DFT results

TASK predicts that an O vacancy with Mg in place of Hf beside it near the interface of amorphous HfO2 on amorphous In2O3 (0.0 Å into the amorphous HfO2 from interface 1) (remark: one site in one model; a metastable level in HSE06; the same calculation in HSE06 missed its lab check) has an E(+2/+1) − E$_{V}$, with E$_{V}$ of amorphous In$_{2}$O$_{3}$ of 0.55 eV and an E(+1/0) − E$_{V}$, with E$_{V}$ of amorphous In$_{2}$O$_{3}$ of 0.13 eV.